First-principles data

crystal  symmetry  functional  lowest zone-center optical phonon frequency (negative if imaginary) [cm-1]
MgMnZn6  Amm2, no. 38  DFT-PBEsol  -51.57